First-principles data

Fe7Co (Im-3m) | r²SCAN | mass per unit volume 8.083 g/cm3 | average nearest-neighbor distance 2.467 angstrom | lattice parameter a 5.696 angstrom | average of the 8 shortest interatomic distances from the Co site 2.467 angstrom
Ga3AsSb2 (P3m1) | r²SCAN | mass per unit volume 5.443 g/cm3 | average nearest-neighbor distance 2.553 angstrom | lattice parameter a 4.234 angstrom | lattice parameter c 10.37 angstrom | average of the 4 shortest interatomic distances from the Ga site 2.593 angstrom
In3GaAl2Sb6 (P3m1) | r²SCAN | mass per unit volume 5.158 g/cm3 | average nearest-neighbor distance 2.722 angstrom | lattice parameter a 4.481 angstrom | lattice parameter c 22.19 angstrom | average of the 4 shortest interatomic distances from the Sb site 2.755 angstrom
MnCo7 (P4/mmm) | GGA-PBEsol | mass per unit volume 9.316 g/cm3 | average nearest-neighbor distance 2.437 angstrom | lattice parameter a 4.902 angstrom | lattice parameter c 6.935 angstrom | average of the 12 shortest interatomic distances from the Co site 2.451 angstrom
ordered HgGeP1.5Sb0.5 (C2) | GGA-PBEsol | mass per unit volume 6.556 g/cm3 | average nearest-neighbor distance 2.426 angstrom | lattice parameter a 12.59 angstrom | b-axis lattice constant 5.824 angstrom | lattice parameter c 5.884 angstrom | ∠(a, c) of the conventional cell 116.7 deg
KHClI (Pm), 2 GPa | r²SCAN | mass per unit volume 3.059 g/cm3 | average nearest-neighbor distance 2.029 angstrom | shortest K–X distance (X in the first shell) 3.215 angstrom | distance from potassium to the furthest atom in its first coordination sphere 3.484 angstrom | (V − V_0)/V_0 -25.94 %
AuNbF6 (Fm-3m) | HSE | mass per unit volume 3.848 g/cm3 | average nearest-neighbor distance 1.977 angstrom | lattice parameter a 8.867 angstrom | average of the 6 shortest interatomic distances from the Au site 2.537 angstrom
BaPtSeO6 (P312) | r²SCAN | mass per unit volume 6.475 g/cm3 | average nearest-neighbor distance 1.937 angstrom | lattice parameter a 5.087 angstrom | lattice parameter c 5.806 angstrom | average of the 6 shortest interatomic distances from the Se site 1.824 angstrom
LuTaO4 (I4_1/a) | r²SCAN | mass per unit volume 9.803 g/cm3 | lattice parameter a 5.134 angstrom | lattice parameter c 10.79 angstrom | average nearest-neighbor distance around Ta (CN = 4) 1.880 angstrom [experiment: LuTaO4 (phase not stated): density = 9.75 g/cm³]
HfW3 (P4/mmm) | r²SCAN | mass per unit volume 18.00 g/cm3 | average nearest-neighbor distance 2.797 angstrom | lattice parameter a 4.577 angstrom | lattice parameter c 3.215 angstrom | average of the 8 shortest interatomic distances from the W site 2.797 angstrom
Hf3P4 (R-3m) | GGA-PBEsol | mass per unit volume 9.091 g/cm3 | average nearest-neighbor distance 2.561 angstrom | lattice parameter a 3.723 angstrom | lattice parameter c 30.10 angstrom | average Hf-site bond length (first coordination sphere) 2.613 angstrom
ScGe2NbO6 (Amm2) | r²SCAN | mass per unit volume 4.627 g/cm3 | average nearest-neighbor distance 1.909 angstrom | lattice parameter a 7.883 angstrom | b-axis lattice constant 5.876 angstrom | lattice parameter c 5.874 angstrom | average of the 3 shortest interatomic distances from the Ge site 2.009 angstrom
Zr2TiAg3Zn3In3 (Cmm2) | GGA-PBEsol | mass per unit volume 8.494 g/cm3 | average nearest-neighbor distance 2.775 angstrom | lattice parameter a 4.307 angstrom | b-axis lattice constant 12.97 angstrom | lattice parameter c 7.663 angstrom | average nearest-neighbor distance around Ti (CN = 12) 2.967 angstrom
PdSn2 (Fm-3m), uniaxial strain ∥ [001]: +3% | r²SCAN | mass per unit volume 8.332 g/cm3 | average nearest-neighbor distance 2.814 angstrom | shortest Sn–X distance (X in the first shell) 2.814 angstrom | distance from tin to the furthest atom in its first coordination sphere 2.814 angstrom | mean transverse normal strain -1.062 %
ordered Ge0.75Sn0.25S0.5Se0.5 (Cmmm) | r²SCAN | mass per unit volume 5.213 g/cm3 | average nearest-neighbor distance 2.773 angstrom | lattice parameter a 7.978 angstrom | b-axis lattice constant 11.20 angstrom | lattice parameter c 3.982 angstrom | average of the 6 shortest interatomic distances from the Ge site 2.791 angstrom
RuAl5 (P-3m1) | r²SCAN | mass per unit volume 4.247 g/cm3 | average nearest-neighbor distance 2.689 angstrom | lattice parameter a 2.848 angstrom | lattice parameter c 13.14 angstrom | average of the 12 shortest interatomic distances from the Ru site 2.693 angstrom
ordered LaIn0.5Al0.5 (P4/mmm) | r²SCAN | mass per unit volume 5.932 g/cm3 | average nearest-neighbor distance 3.345 angstrom | lattice parameter a 3.872 angstrom | lattice parameter c 7.836 angstrom | average of the 8 shortest interatomic distances from the Al site 3.324 angstrom
PdCuZn4 (C2/m) | r²SCAN | mass per unit volume 8.860 g/cm3 | average nearest-neighbor distance 2.642 angstrom | lattice parameter a 4.560 angstrom | b-axis lattice constant 8.100 angstrom | lattice parameter c 4.562 angstrom | ∠(a, c) of the conventional cell 106.3 deg
CsIBr2 (P6_3/mmc) | r²SCAN | mass per unit volume 2.819 g/cm3 | average nearest-neighbor distance 2.965 angstrom | lattice parameter a 6.012 angstrom | lattice parameter c 15.79 angstrom | average of the 6 shortest interatomic distances from the Cs site 3.679 angstrom [experiment: CsIBr2 (phase not stated): density = 4.25 g/cm³ (orthorhombic)]
Rb2Mg2PAs (P4mm) | r²SCAN | mass per unit volume 3.255 g/cm3 | average nearest-neighbor distance 2.953 angstrom | lattice parameter a 4.546 angstrom | lattice parameter c 8.036 angstrom | average of the 13 shortest interatomic distances from the Rb site 3.715 angstrom
Ta2VCN2 (Pm) | r²SCAN | mass per unit volume 11.53 g/cm3 | average nearest-neighbor distance 2.059 angstrom | lattice parameter a 5.090 angstrom | b-axis lattice constant 2.845 angstrom | lattice parameter c 5.169 angstrom | ∠(a, c) of the conventional cell 119.4 deg
SrZn (Cmcm) | r²SCAN | mass per unit volume 4.052 g/cm3 | average nearest-neighbor distance 2.927 angstrom | lattice parameter a 4.780 angstrom | b-axis lattice constant 11.45 angstrom | lattice parameter c 4.580 angstrom | average of the 2 shortest interatomic distances from the Zn site 2.577 angstrom
TlLaTe2 (R3m) | r²SCAN | mass per unit volume 6.398 g/cm3 | average nearest-neighbor distance 3.302 angstrom | lattice parameter a 4.649 angstrom | lattice parameter c 24.90 angstrom | average of the 6 shortest interatomic distances from the Tl site 3.555 angstrom
L12 Fe3Ga (Pm-3m), +2% biaxial strain in the (001) plane | r²SCAN | mass per unit volume 8.111 g/cm3 | average nearest-neighbor distance 2.559 angstrom | shortest Fe–X distance (X in the first shell) 2.559 angstrom | distance from iron to the furthest atom in its first coordination sphere 2.626 angstrom | (001) out-of-plane strain -3.272 %
GeSn2S3Se3 (R3) | r2SCAN+D3(BJ) | mass per unit volume 5.053 g/cm3 | average nearest-neighbor distance 2.519 angstrom | lattice parameter a 6.349 angstrom | lattice parameter c 18.16 angstrom | average of the 3 shortest interatomic distances from the Ge site 2.466 angstrom
ordered Ti0.5Zr0.5B (Amm2) | r²SCAN | mass per unit volume 5.496 g/cm3 | average nearest-neighbor distance 2.139 angstrom | lattice parameter a 3.150 angstrom | b-axis lattice constant 3.421 angstrom | lattice parameter c 9.014 angstrom | average of the 7 shortest interatomic distances from the Zr site 2.527 angstrom
Sr2YScAg2Se6 (Cm) | GGA-PBEsol | mass per unit volume 5.671 g/cm3 | average nearest-neighbor distance 2.739 angstrom | lattice parameter a 17.70 angstrom | b-axis lattice constant 4.023 angstrom | lattice parameter c 8.413 angstrom | ∠(a, c) of the conventional cell 102.5 deg
ZrZnGa2 (P4/mmm) | r²SCAN | mass per unit volume 7.439 g/cm3 | average nearest-neighbor distance 2.849 angstrom | lattice parameter a 4.070 angstrom | lattice parameter c 3.989 angstrom | average of the 12 shortest interatomic distances from the Ga site 2.859 angstrom
MgZr2C (P6_3/mmc) | r²SCAN | mass per unit volume 4.747 g/cm3 | average nearest-neighbor distance 2.551 angstrom | lattice parameter a 3.330 angstrom | lattice parameter c 15.94 angstrom | average of the 3 shortest interatomic distances from the Zr site 2.291 angstrom
V3GeS8 (Immm) | r²SCAN | mass per unit volume 3.595 g/cm3 | average nearest-neighbor distance 2.327 angstrom | lattice parameter a 6.966 angstrom | b-axis lattice constant 7.920 angstrom | lattice parameter c 8.070 angstrom | average nearest-neighbor distance around V (CN = 6) 2.359 angstrom
ordered ZrNb0.5Ta0.5N2 (Pmm2) | r²SCAN | mass per unit volume 9.414 g/cm3 | average nearest-neighbor distance 2.236 angstrom | lattice parameter a 3.068 angstrom | b-axis lattice constant 5.535 angstrom | lattice parameter c 5.323 angstrom | average of the 6 shortest interatomic distances from the Ta site 2.231 angstrom
Cu4TiTe2S2 (Fmm2) | HSE | mass per unit volume 5.456 g/cm3 | average nearest-neighbor distance 2.403 angstrom | lattice parameter a 7.947 angstrom | b-axis lattice constant 8.270 angstrom | lattice parameter c 11.51 angstrom | average nearest-neighbor distance around S (CN = 5) 2.372 angstrom